Simulation summary

r2SCAN run on interstitial H in loosely packed, low-density amorphous InGaZnO4 (5.53 g/cm³), net charge -1, H bridging three Zn atoms at 1.68, 1.88 and 2.06 Å, minimum H–O separation 2.52 Å (remark: a learned potential made the glass; this method's wavenumbers just missed their lab check) finished: highest harmonic wavenumber of H = 1439 cm-1, Bader charge of H = -0.48 e